Simulation summary

D03 FeCo3 / r2SCAN meta-GGA / crystal density 8.64 g/cc / atomisation energy per atom 4.79 eV atom⁻¹ / density of states at the Fermi level 0.891 per eV per atom
monoclinic MnSc2Se4 [C2/m] / r²SCAN+rVV10 / calculated energy gap 0.9 eV
tetragonal Th2SbON [I-4m2] / r²SCAN+rVV10 / formation energy from the elements -2.5 eV atom⁻¹
tetragonal Mo11Si5 [I422], no spin / r2SCAN meta-GGA / formation energy from the elements -0.2 eV atom⁻¹
V3BC2 [C2/m] / r2SCAN meta-GGA / formation energy from the elements -0.7 eV atom⁻¹
Fe6InSn [P-6m2], double counting: fixed, bands: pbesol, kelvin: 600 / PBEsol+DMFT at 600 K with a fixed double counting, paramagnetic / paramagnetic DMFT band gap 0.0 eV / DMFT long-time local moment along one axis in the paramagnetic state, maximum over sites 1.94 Bohr magnetons / highest DMFT-calculated instantaneous local moment along the quantization axis 2.41 Bohr magnetons
rhombohedral Ga2Se [R-3] / r²SCAN+rVV10 / crystal density 5.22 g/cc / E_compound − E_competing phases 38 meV atom⁻¹ / atomisation energy per atom 3.33 eV atom⁻¹ / density of states at the Fermi level 0.22 per eV per atom; vs experiment: Ga2Se (phase not stated): density 5.02 g/cm³
tetragonal Sc2FeCo [I4/mmm] / r2SCAN meta-GGA / bulk modulus B 79 GPa